## BaPdO3 in P63mc
MGGAC results
electron band mass: 1.63 m_0

## Ba2MgSeO6 in Fm-3m
DFT-PBEsol results
electron band mass: 0.29 m_0

## HfPt2S6 in R-3, atomically thin sheet, 2 layers thick
rVV10 results
electron band mass: 0.99 m_0

## ordered CuAlSTe0.25Se0.75 in Pm
DFT-r2SCAN results
electron band mass: 0.21 m_0

## Cs2Y2S3Te in P3m1
vdW-DF2 results
electron band mass: 0.52 m_0

## Na2LiSc6Nb3N12 in Fmm2
DFT-HSE06 results
remark: doubtful
electron band mass: 0.52 m_0

## LuCuO2 in R-3m
AM05 results
electron band mass: 0.60 m_0

## MgZn3Se3Te in R3m
DFT-r2SCAN results
electron band mass: 0.15 m_0

## Tl2TaSBr5 in I4mm
DFT-PBEsol results
electron band mass: 0.90 m_0

## Rh4BiP3S4 in R3
mBJ results
remark: doubtful
electron band mass: 1.08 m_0

## BeTlSbCl6 in P3, sheet, 1 layer
rVV10 results
electron band mass: 5.02 m_0

## ordered ZnAl0.5In0.5NO in Pc
mBJ results
electron band mass: 0.28 m_0

## Pb4Sn2Te3Se3 in C2/m
DFT-r2SCAN results
electron band mass: 0.14 m_0

## K2Al2As2O in P-1
DFT-HSE06 results
remark: doubtful
electron band mass: 0.32 m_0

## Hf2PtS3Se3 in Cm, atomically thin sheet, 1L
optB88-vdW results
remark: doubtful
electron band mass: 0.35 m_0

## Sr4Cd2BiSb3 in Cm
DFT-r2SCAN results
electron band mass: 0.12 m_0